Compound & System & Functional & Distance from the Ni atom to its nearest neighbour, S (charge 0) [Å] & Displacement of the Ni atom from the lattice site (charge 0) [Å] & Distance from the Ni atom to its nearest neighbour, S (charge -1) [Å] & Displacement of the Ni atom from the lattice site (charge -1) [Å] & Distance from the Ni atom to its nearest neighbour, S (charge -2) [Å] & Displacement of the Ni atom from the lattice site (charge -2) [Å] \\
\hline
1T-HfS2 & Ni replacing Hf & HSE06 hybrid DFT & 2.32 & 0.00 & 2.34 & 0.00 & 2.50 & 0.00 \\